## isolated Co adatom on 2 ML of pseudomorphic Co on Cu(100)
RPBE results
remark: not checked against measurements; the added element's arrangement is assumed
adatom migration barrier for hopping in the most favourable direction: 0.714 eV
activation barrier for atomic exchange between the adatom and the surface layer: 0.795 eV